Calculated properties

We ran r2SCAN with HSE06 band edges on N_{O} in natrotantite (Ta₄Na₂O₁₁) (Wyckoff position 18e (0.75, 0, 0.25), at the chemical potential limit most favorable to the defect) (remark: further charges may be stable) and found that its formation energy (EF = Eg/2) is 1.86 eV.
We ran r2SCAN with HSE06 band edges on N on O's site in ZnTi(BO3)2 [P21/c] (site 4e at 0.48 0.54 0.76, in the growth that favours it most) and found that its formation energy E_f of the defect with charge +1 for a Fermi level at the top of the valence band is 1.51 eV, its formation energy E_f of the defect with charge 0 for a Fermi level at the top of the valence band is 2.80 eV and its formation energy E_f of the defect with charge -1 for a Fermi level at the top of the valence band is 4.86 eV.
When the (010) surface plane of AlGaFe [Pmmm, #47] (top layer FeAl, then Ga) is calculated with r2SCAN, the work function φ is 4.84 eV.
We ran r2SCAN on neutral v_{Ir} in Ir₂La₅ [C2/c, #15] (Ir-rich growth conditions) and found that its energy of formation with atoms fixed at their unrelaxed positions is 2.60 eV and its ΔM_tot is 0.2 μ_B.
When the (100) surface plane of K₃OCl [Pnma, #62] (top layer 2 K, then Cl, from the bulk band edges) is calculated with HSE06 (remark: The ionisation energy lies outside the usual range, so it may be wrong), the ionization potential is 2.03 eV.
We ran r2SCAN+rVV10 on the (10-11) surface of As2Se3 [P-3m1] (ending in As over 3 Se) and found that its γ_surf is 0.25 J/m2.
When Tb on Li's site in LiTbSe2 [R-3m] is calculated with HSE06 (remark: further charges may be stable; 4f levels left out), the E(2+/+) - E_VBM is 2.24 eV, the E_CBM - E(2+/+) is 0.06 eV, the E(+/0) - E_VBM is 2.29 eV and the E_CBM - E(+/0) is 0.02 eV.
When the Y_{Ca}-v_{Ca} complex in fluorite CaF₂ is calculated with r2SCAN (remark: the host may rearrange around Y_Ca–v_Ca(+1); the host may rearrange around v_Ca(0)), the pair binding energy for Y_{Ca}⁺ + v_{Ca}⁰ -> (Y_{Ca}-v_{Ca})⁺ (> 0 is attractive) is 0.37 eV.